Within PET-OMAD-S (machine-learned potential), BaSr2In3Sn3H3 (R3) is found to have a transverse acoustic velocity v_T in polycrystalline form of 1.859 km s⁻¹ and a Debye temperature derived from elastic moduli of 212.2 K.
A substitutional vanadium impurity at the hafnium site in sodium bismuth hafnium oxide (NaBiHf₂O₆) (C2/m) (substitution level 1/6) was studied in DFT-PBEsol, where its substitutional energy equals 2.54 eV.
A neutral scandium vacancy (V_{Sc}) in intermetallic MgScZn₃ (P2₁/m) (40-atom supercell, elemental reference states) was studied in SevenNet-l3i5 (machine-learned potential), where its formation energy E_f equals 1.88 eV.
Within DFT-r2SCAN, the (100) surface of Mg2LaInSi (I4mm) (6.6 Å film) (remark: doubtful) is found to have an electronic density of states near the Fermi level (within about 0.2 eV) of 0.693 states/eV per atom.
Within DFT-PBEsol, the (010) surface of Ta5Cr (Cmmm) (13.6 Å film) is found to have an electronic density of states near the Fermi level (within about 0.2 eV) of 1.255 states/eV per atom.
Within DFT-HSE06, intermetallic MgHfPtZn (F4̄3m) (remark: doubtful: it includes the strain energy of another functional's geometry) is found to have an E_form of -0.70 eV per atom.
the intermetallic Ni₇Cu₂ (101̄0) surface (P6̄2m) (5.9 Å thick) was studied in DFT-r2SCAN, where its surface energy γ equals 1.92 J m⁻².
GaAl2As2Sb (P1) was studied in SCAN+rVV10, where its calculated widest band gap in the vicinity of the Fermi level equals 0.297 eV and its calculated gap between the highest occupied and lowest unoccupied levels equals 0.297 eV.
the intermetallic Ti₅MoCu₂ (100) surface (I4/mmm) (6.7 Å thick) was studied in EAM (force field), where its surface energy γ equals 1.56 J m⁻².
Within rev-vdW-DF2, the (100) facet of hafnium zirconium tantalum silicide (HfZrTa₂Si₂) (I4mm) (7.6 Å thick) is found to have a calculated electronic band gap of 0.00 eV.
Within DFT-HSE06, intermetallic Ni₂AgIn (P6̄m2) is found to have an electronic density of states near the Fermi level (within about 0.4 eV) of 0.469 states/eV per atom.
Within SevenNet-l3i5 (machine-learned potential), Al substituting for Ga (3-fold site) in MoGa3 (P42/mnm) (1 in 24) is found to have a substitutional energy of -0.03 eV.
A neutral scandium vacancy (V_{Sc}) in intermetallic Sc₂IrCo (Fm3̄m) (32-atom supercell, elemental reference states) was studied in r2SCAN+rVV10, where its formation energy E_f equals 4.95 eV.
Pb₂SnSTe₂ (P3̄m1) was studied in SG4 (remark: doubtful: the gap is so narrow that the bands may be inverted), where its harmonic mean of the directional hole effective masses equals 0.095 mₑ.
Within DFT-PBEsol, a substitutional selenium impurity at the chlorine site (Se_{Cl}) in a sheet of ZrBrCl (with 12.5% selenium) is found to have an out-of-plane distance between the outermost atoms of 3.769 angstrom, an avg. dopant–NN distance (3 neighbors) of 2.632 angstrom and a relative change in area per atom of 2.126 %.
A neutral silver antisite on the ruthenium site (Ag_{Ru}) in intermetallic RuAgSn₄ (Fmmm) (24-atom supercell, elemental reference states) was studied in DFT-PBEsol, where its formation energy E_f equals 1.07 eV.
Ag2ZnAlTe4 (I-4) was studied in DFT-HSE06, where its electronic density of states near the Fermi level (within about 0.4 eV) equals 0.481 states/eV per atom.
Al substituting for Ge in SrLaAuGe (F-43m) (1 in 8) was studied in PET-MAD-S 1.6 (machine-learned potential), where its substitutional energy equals 1.10 eV.
Cu₂ZnGeTeSe₃ (P1) was studied in HSE03, where its calculated electronic band gap equals 0.79 eV.
Within DFT-HSE06, a neutral gold vacancy (V_{Au}) (site 1 of 2) in intermetallic Zr₃Ti₃Au₂ (Pmm2) (supercell of 32 atoms) is found to have an electronic density of states near the Fermi level (within about 0.4 eV) of 0.681 states/eV per atom.
Within DFT-r2SCAN, the intermetallic Ti₆IrCo (100) surface (I4/mmm) (10.6 Å thick) (remark: doubtful) is found to have an electron work function of 4.14 eV.
Within DFT-r2SCAN, a neutral silver antisite on the rubidium site (Ag_{Rb}) in rubidium silver selenide (RbAg₃Se₂) (C2/m) (36-atom supercell, elemental reference states) is found to have a formation energy E_f of 3.12 eV.
A substitutional lead impurity at the silicon site (Pb_{Si}) (next to 4 C) in Sn₂Si₃C₂Ge₃ (I4̄m2) (substitution level 1/15) was studied in DFT-r2SCAN, where its a-axis length equals 3.779 angstrom, its length of lattice vector c equals 26.94 angstrom, its avg. dopant–NN distance (4 neighbors) equals 2.616 angstrom and its relative change in mean atomic volume equals 2.912 %.
Within WC, the CaBiS₂Cl (100) surface (C2/m) (13.2 Å thick) is found to have an EA of 4.17 eV.
Within PET-OMat-S (machine-learned potential), the (100) facet of cobalt phosphoselenide (CoPSe) (P2₁/c) (5.5 Å thick) is found to have a surface energy γ of 0.40 J m⁻².
A (100) surface slab of intermetallic NiAl₂ (~8 Å thick ({100} of the parent tetragonal lattice), outermost Al replaced by Si) was studied in optB88-vdW (remark: doubtful), where its electronic density of states near the Fermi level (within about 0.2 eV) equals 0.345 states/eV per atom.
potassium iron ruthenium oxide (K₂FeRuO₆) (R3̄m) was studied in GAM (remark: doubtful: it includes the strain energy of another functional's geometry), where its E_form equals -0.86 eV per atom.
The (101̄0) facet of rhodium aluminum germanide (RhAl₆Ge₂) (P6̄2m) (5.8 Å thick) was studied in DFT-r2SCAN, where its average nearest-neighbour interatomic distance equals 2.535 angstrom, its z_max − z_min of the slab's atomic positions equals 4.353 angstrom and its shortest interatomic contact equals 2.498 angstrom.
Within DFT-r2SCAN, a substitutional indium impurity at the mercury site (In_{Hg}) (site 1 of 2) in mercury zinc telluride (Hg₂Zn₃Te₅) (Cm) (substitution level 1/6) is found to have an a-axis length of 14.82 angstrom, a b-axis lattice constant of 4.435 angstrom, a length of lattice vector c of 11.00 angstrom, an avg. dopant–NN distance (4 neighbors) of 2.853 angstrom and a relative change in mean atomic volume of 1.228 %.
indium gallium sulfide (In₇GaS₈) (Pm) was studied in DFT-HSE06, where its calculated widest band gap in the vicinity of the Fermi level equals 2.396 eV and its calculated gap between the highest occupied and lowest unoccupied levels equals 2.396 eV.
Within DFT-r2SCAN, intermetallic VRh₂Pt (Ama2) is found to have an electronic density of states near the Fermi level (within about 0.4 eV) of 0.795 states/eV per atom.
the Ba₃Se₂Po (101̄0) surface (P3̄m1) (12.3 Å thick) was studied in DFT-PBEsol, where its EA equals 2.70 eV.